Calculated properties

Compound & Case & Theory & Remark & E$_t$ − E$_v$ (0/-1), Si [eV] & E$_t$ − E$_v$ (0/-2), Si [eV] & E$_t$ − E$_v$ (-1/-2), Si [eV] \\
\hline
Si vacancy near the interface of a HfO$_2$/SiO$_2$ stack on Si(110) & Si region, 2.8 Å from its upper (110) boundary with SiO$_2$ (interface no. 1), 4 Si in the site's first coordination shell & HISS & one site in one model; one charge is only metastable; the same calculation in HSE06 missed its lab check & 1.74 & 1.66 & 1.58 \\